ordered Ta0.5Nb0.5Mo7 (space group Cmmm, no. 65); DFT (r2SCAN); crystal density 10.52 g/cc; mean nearest-neighbor separation 2.728 Å; lattice parameter a 6.350 Å; unit-cell parameter b 8.975 Å; cell length c 8.961 Å; average nearest-neighbor distance at the 8-coordinate Ta site 2.766 Å
Zn4SeSTe2 (space group I-4, no. 82); DFT (r2SCAN); crystal density 5.292 g/cc; mean nearest-neighbor separation 2.444 Å; lattice parameter a 5.822 Å; cell length c 11.62 Å; average nearest-neighbor distance at the 4-coordinate Zn site 2.524 Å
Ga6NP3As2 (space group Pm, no. 6); DFT (r2SCAN); crystal density 4.830 g/cc; mean nearest-neighbor separation 2.241 Å; lattice parameter a 6.581 Å; unit-cell parameter b 3.806 Å; cell length c 9.267 Å; angle between the a and c axes of the conventional cell 90.36 deg
W7Nb3 (space group C2/m, no. 12); DFT (r2SCAN); crystal density 15.79 g/cc; mean nearest-neighbor separation 2.761 Å; lattice parameter a 13.59 Å; unit-cell parameter b 4.535 Å; cell length c 5.551 Å; angle between the a and c axes of the conventional cell 105.8 deg